Calculated properties

Within DFT-PBEsol, Ba₃ZrSn₂O₉ (P4/mmm, tetragonal) (remark: doubtful) is found to have a hole mass (harmonic mean over directions) of 1.830 m_e.

Within DFT-r2SCAN, ordered Ga₀.₅In₀.₅YAs₂ (P4/mmm, tetragonal) is found to have a density of 5.820 g/cm³, a mean distance to the nearest neighbour of 2.850 Å, a lattice constant a of 4.031 Å, a lattice constant c of 11.62 Å and a mean distance from the Y site to its 6 nearest neighbours of 2.869 Å.

rock-salt InN (Fm-3m) was studied in DFT-r2SCAN (remark: doubtful: it includes the strain energy of another functional's geometry), where its energy relative to the wurtzite structure equals 172.5 meV/atom.

Lu₂Ni₃Si₅ (Ibam, orthorhombic) was studied in revPBE, where its energy of formation equals -0.71 eV per atom.

Within DFT-PBE, K₅LiS₆ (Amm2, orthorhombic) is found to have a mean electron mass of 0.56 electron masses.

Measurements on unstrained AuAl2 (C1, Fm-3m) find a density of 7.5 g/cm³. Measurements on unstrained AuAl2 (fluorite, Fm-3m) find a = 6 Å (298 K). Within DFT-r2SCAN, purple plague (AuAl₂) (+0.5% uniaxial strain along [111]) is found to have a lattice constant a of 6.014 Å, a density of 7.661 g/cm³, a mean distance to the nearest neighbour of 2.603 Å, a shortest distance from Al to its first shell of neighbours of 2.603 Å, a longest distance from Al to its first shell of neighbours of 2.609 Å and a mean transverse strain of -0.144 %.

GeSi₃C₃Sn (P3m1, trigonal) (+1.2% biaxial strain in the (11-20) plane) was studied in DFT (LDA), where its volume equals 13.7 Å³ per atom.

Within DFT-PBEsol, ScAuGa (P63mc) is found to have a density of states within about 0.2 eV of the Fermi level of 0.590 states/eV per atom.

Ta3Si5 (Pmmm) (on the lattice of Ta3Ge5) was studied in DFT-PBE, where its density of states within about 0.2 eV of the Fermi level equals 0.453 states/eV per atom.

Experimentally, Mg2Si (Fm-3m) has a bulk modulus of 55 GPa. Within SevenNet-l3i5 (machine-learned potential), Mg2Si (Fm-3m) is found to have a bulk modulus of 57 GPa.

Within GFN1-xTB (tight binding), Ga₂AlP₂As (P3m1, trigonal) (-1% uniaxial strain along [1-100]) is found to have an energy relative to the unstrained cell of 0.590 meV/atom and a uniaxial stress, positive in tension of -0.891 GPa.

AgAlTe₂ (Pm, monoclinic) (+3% uniaxial strain along [100]) was studied in DFT-PBEsol, where its energy relative to the unstrained cell equals 1.394 meV/atom and its uniaxial stress, positive in tension equals 0.480 GPa.